[HSE06 hybrid DFT] BaMn2Bi2 [I4/mmm] (remark: not the ground state): net magnetic moment μ = 1.89 μB per atom
[TM] TiPt₄Pd₃Si₈ [#6], Co-on-Pt substitution (Co_Pt) (site 3 of 4), 1 in every 8 substituted: electronic DOS in a window of about ±0.4 eV centered on the Fermi energy = 0.396 states/eV per atom
[HSE06+D3] AlPSiS [#156], 2D form, 1L: energy of cleavage = 0.22 J/m^2
[HSE06 hybrid DFT] CoTi₂Si₂(1 0 0) slab [#127], film 11.8 angstroms in thickness: vacuum work function = 4.02 eV
[PET-OMat-S (machine-learned potential)] Li3Tl2Br5 [C2/m]: E_f = -1.39 eV per atom
[MACE-MPA-0 (machine-learned potential)] Ti₂MoAu(1 1 0) slab [#123], film 4.5 angstroms in thickness: γ_surf = 1.75 J/m^2
[r²SCAN+SOC] TiTaMoIr(1 1 0) slab [#216], film 8.9 angstroms in thickness: vacuum work function = 4.64 eV
[HSE06 hybrid DFT] TaRuPd2 [P4/mmm], Nb substituting for Ta, 1 in 8: electronic DOS in a window of about ±0.4 eV centered on the Fermi energy = 0.495 states/eV per atom
[vdW-DF3-opt2] Ca₃HfZr₂N₆(1 0 0) slab [#12], film 7.0 angstroms in thickness: ionization potential (IP) = 3.51 eV
[r²SCAN+rVV10] MoBr4 [C2/m], neutral Br vacancy (site 1 of 3), 30-atom cell, Mo-rich: formation energy E_f = 1.61 eV
[MACE-MPA-0 (machine-learned potential)] Sr4Ni2AgAuAl8 [Cm]: E_f = -0.39 eV per atom
[optB88-vdW] Y₂Pt₄Ga₃Si [#115], Pb-on-Si substitution (Pb_Si), 1 in every 4 substituted (remark: doubtful: it includes the strain energy of another functional's geometry): substitution energy = 1.92 eV
[CHGNet 0.3.0 (machine-learned potential)] Cu₂Al₃(11-20) slab [#164], film 4.1 angstroms in thickness: γ_surf = 0.76 J/m^2
[HSE12s] Ti4BiSb3 [R3]: calculated band gap = 0.00 eV
[DFT (PBEsol)] AgIn₅Sb [#107]: cell parameter a = 3.292 Å, unit-cell edge length c = 31.30 Å, crystal density = 7.867 g cm⁻³, mean nearest-neighbour distance = 3.158 Å, shortest interatomic distance = 2.975 Å
[r²SCAN+SOC] Ir₃Te₈ [#148], I-on-Te substitution (I_Te) (4-fold site), 1 in every 32 substituted: electronic DOS in a window of about ±0.4 eV centered on the Fermi energy = 0.277 states/eV per atom